reaction Ru(EtCp)(dmpd)(g) + 13/3 HCHO(g) → Ru(s) + 7 C2H2(g) + 13/3 CO(g) + 22/3 H2(g), dmpd: 2,4-dimethylpentadienyl | ωB97M-V with measured sublimation enthalpies (remark: this method missed its lab check) | ΔH_rxn(298 K): 15.68 eV
reaction 3 AlH3(N(CH3)3)(g) + IrF6(g) → Ir(s) + 3 AlHF2(g) + 3 N(CH3)3(g) + 3 H2(g) | ωB97M(2) with measured sublimation enthalpies (remark: the same calculation in ωB97M-V missed its lab check) | ΔH_rxn(298 K): -13.44 eV